DFT results

Formula	Space group	Case	measured	Method	Result
NaErF4	P3	temperature: 300	-	r2SCAN meta-GGA	κ_L along the highest-κ direction at 300 K (r2SCAN, BTE) 2.61 W/(m K); Tr(κ_L)/3 of the isotopically pure material at 300 K (BTE, r2SCAN functional) 2.20 W/(m K); proportion of heat-carrying phonon scattering due to four-phonon interactions in an r2SCAN BTE calculation at 300 K 6.0 %; MFP below which phonons contribute 50% of κ_lat at 300 K (r²SCAN, BTE) 23.9 nm; lattice thermal conductivity κ_a at 300 K from r2SCAN BTE calculations 2.00 W/(m K); κ_lat,b (300 K, BTE, r2SCAN) 2.00 W/(m K)
TiYO3F	No. 12	-	-	r2SCAN meta-GGA	κ_L along the highest-κ direction at 300 K (r2SCAN, BTE) 6.10 W/(m K)
ThOSe	No. 129	temperature: 300	-	r2SCAN+rVV10	κ_L along the highest-κ direction at 300 K (r2SCAN, BTE) 9.61 W/(m K); Tr(κ_L)/3 of the isotopically pure material at 300 K (BTE, r2SCAN functional) 8.30 W/(m K); proportion of heat-carrying phonon scattering due to four-phonon interactions in an r2SCAN BTE calculation at 300 K 4.7 %; MFP below which phonons contribute 50% of κ_lat at 300 K (r²SCAN, BTE) 20.6 nm; lattice thermal conductivity κ_a at 300 K from r2SCAN BTE calculations 9.61 W/(m K); κ_lat,b (300 K, BTE, r2SCAN) 9.61 W/(m K)
gallium telluride (Ga2Te3)	No. 9	temperature: 300	Ga2Te3 (defect zinc blende, F-43m): thermal conductivity = 0.469 W/(m K) (lattice part)	r2SCAN+rVV10	κ_L along the highest-κ direction at 300 K (r2SCAN, BTE) 3.89 W/(m K); Tr(κ_L)/3 of the isotopically pure material at 300 K (BTE, r2SCAN functional) 3.36 W/(m K); proportion of heat-carrying phonon scattering due to four-phonon interactions in an r2SCAN BTE calculation at 300 K 11.6 %; MFP below which phonons contribute 50% of κ_lat at 300 K (r²SCAN, BTE) 70.4 nm; lattice thermal conductivity κ_a at 300 K from r2SCAN BTE calculations 3.55 W/(m K); κ_lat,b (300 K, BTE, r2SCAN) 2.55 W/(m K)